Computed values

Compound & System & Method & Remark & ν̃_harm [1/cm] \\
\hline
α-cristobalite SiO2(101) with 4.9 single silanols per nm² & band of the bend of CH bonded to two C and Ir (mixed with the twist of CH2 bonded to two C; the 3rd highest in wavenumber of 8 such; one mode per cell) at the reacting site after the step O-H* + Ir(EtCp)(cod) → O-Ir(cod)* + EtCpH (cod = 1,5-cyclooctadiene), 1.6 nm² cell & rev-vdW-DF2 & such values missed their lab check in r2SCAN+rVV10; the product may have lower forms & 1153 \\